orthorhombic tantalum ruthenium phosphide (TaRuP) (Pnma, No. 62); r²SCAN; ρ: 12.42 g/cm3; decomposition energy (negative if stable): -58 meV per atom; E_coh per atom: 6.72 eV per atom; N(EF): 0.20 per eV per atom
tetragonal NiY4B2C3 (P4/nmm, No. 129), nonmagnetic calculation; r²SCAN; ρ: 5.16 g/cm3; E_coh per atom: 6.14 eV per atom; N(EF): 0.467 per eV per atom
FeTiTaO6 (P42nm); r2SCAN+U; ρ: 6.44 g/cm3; decomposition energy (negative if stable): 14 meV per atom
orthorhombic intermetallic YCo2In (Pmma, No. 51); r²SCAN; ρ: 7.35 g/cm3; decomposition energy (negative if stable): 21 meV per atom; E_coh per atom: 4.29 eV per atom; N(EF): 0.55 per eV per atom